Calculated properties

Compound; Symmetry; System; Functional; Remark; Result
Ba2 Mo1 Nb1 O6; Fm-3m; -; DFT (PBEsol); not the ground state; "electronic density of states near the Fermi level (within about 0.2 eV) 0.376 states/eV per atom; spin polarization ratio near the Fermi energy 14.36 %; maximum atom-resolved spin moment 0.178 μ_B"
B1 TaC; -; -; SCAN; -; "electronic density of states near the Fermi level (within about 0.2 eV) 0.298 states/eV per atom; average electron speed at the Fermi level 10.04 10⁵ m/s"
B1 Mg2 Pt4; Cmmm; P = 3 GPa; DFT (PBEsol); -; electronic density of states near the Fermi level (within about 0.2 eV) 0.296 states/eV per atom
CuAg2O; C2/m; -; vdW-DF3-opt1; -; electronic density of states near the Fermi level (within about 0.2 eV) 0.272 states/eV per atom
Co3 Rh1 Ti4; P4/mmm; lattice fixed to that of Sc4RhCo3; DFT (PBEsol); -; "electronic density of states near the Fermi level (within about 0.2 eV) 1.200 states/eV per atom; spin polarization ratio near the Fermi energy 26.19 %; maximum atom-resolved spin moment 1.110 μ_B"
Ag1 As1 Cu2 Se4; P-42m; -; MS-B86bl; doubtful: it relaxed to a cell whose proportions differ from the given one's by over 8%; electronic density of states near the Fermi level (within about 0.2 eV) 0.546 states/eV per atom
VFe3; Pm-3n; -; hybrid DFT (HSE06); doubtful; "electronic density of states near the Fermi level (within about 0.2 eV) 0.449 states/eV per atom; spin polarization ratio near the Fermi energy -9.56 %; maximum atom-resolved spin moment 2.815 μ_B"
Al1 Cu3 Ni1; I4mm; -; DFT (r2SCAN); -; electronic density of states near the Fermi level (within about 0.2 eV) 0.419 states/eV per atom
TiSi3VC5; P3m1; -; DFT (r2SCAN); -; electronic density of states near the Fermi level (within about 0.2 eV) 0.312 states/eV per atom
La1 Mg2 O6 W1; R3; -; DFT (PBEsol); -; electronic density of states near the Fermi level (within about 0.2 eV) 0.620 states/eV per atom
Nb1 S5 Ta1; Pm; -; DFT (PBEsol); -; electronic density of states near the Fermi level (within about 0.2 eV) 0.561 states/eV per atom
1T-HfTe2; -; [11-20]–[0001] shear strain: +3.6%; DFT (LDA); -; "electronic density of states near the Fermi level (within about 0.2 eV) 0.285 states/eV per atom; average electron speed at the Fermi level 4.252 10⁵ m/s"
Se4 Sn1 Ta2; Imm2; +3.6% biaxial (100) strain at constant perpendicular cell length; DFT (r2SCAN); -; "electronic density of states near the Fermi level (within about 0.2 eV) 0.360 states/eV per atom; E_strain 19.22 meV per atom; mean biaxial stress (tension positive) 3.445 GPa"
LaLu5IrSe2; Amm2; -; DFT (PBEsol); -; electronic density of states near the Fermi level (within about 0.2 eV) 0.717 states/eV per atom
As2 Fe1 U1; P4/nmm; under uniaxial strain of +1% in the [100] direction; MS-B86bl; -; "electronic density of states near the Fermi level (within about 0.2 eV) 1.251 states/eV per atom; spin polarization ratio near the Fermi energy 36.28 %; maximum atom-resolved spin moment 0.725 μ_B"
Ag3 Cu1 La1 Si2; Amm2; -1.5% isotropic strain within the (001) plane; vdW-DF2; -; electronic density of states near the Fermi level (within about 0.2 eV) 0.333 states/eV per atom
Al1 Fe1 Mn1 W1; F-43m; -; DFT (r2SCAN); -; "electronic density of states near the Fermi level (within about 0.2 eV) 0.134 states/eV per atom; Voigt–Reuss–Hill shear modulus 164.7 GPa; isotropic Young's modulus in the Voigt–Reuss–Hill (VRH) scheme 409.5 GPa; elastic tensor component C11 478.2 GPa; elastic tensor component C12 160.0 GPa; elastic tensor component C44 168.5 GPa"
Hg4SnSe2Te3; R3m; -; DFT (PBEsol); -; electronic density of states near the Fermi level (within about 0.2 eV) 0.295 states/eV per atom
Al2 La4 O1; I4/mmm; -; DFT (LDA); -; electronic density of states near the Fermi level (within about 0.2 eV) 0.877 states/eV per atom
Ag2 Ba1 Mn1 S4; I222; [001]–[100] shear strain: +2.25%; optB88-vdW; -; "electronic density of states near the Fermi level (within about 0.2 eV) 0.371 states/eV per atom; spin polarization ratio near the Fermi energy 87.34 %; maximum atom-resolved spin moment 2.942 μ_B"
Cu5 Ir1; R32; -2.25% isotropic strain within the (10-10) plane; DFT (PBEsol); -; "electronic density of states near the Fermi level (within about 0.2 eV) 0.469 states/eV per atom; E_strain 9.762 meV per atom; mean biaxial stress (tension positive) -5.532 GPa"
Au1 Ba5 Zn4; P4/mmm; -; DFT (PBEsol); -; electronic density of states near the Fermi level (within about 0.2 eV) 0.850 states/eV per atom
Al3 Nb1 Ru4; Cmmm; +0.8% isotropic strain within the (100) plane; DFT (PBEsol); -; "electronic density of states near the Fermi level (within about 0.2 eV) 0.485 states/eV per atom; E_strain 2.373 meV per atom; mean biaxial stress (tension positive) 3.376 GPa"
ordered NiGe0.5Si0.5; P4/nmm; +1.5% isotropic strain within the (001) plane; DFT (r2SCAN); doubtful; "electronic density of states near the Fermi level (within about 0.2 eV) 0.298 states/eV per atom; E_strain 4.299 meV per atom"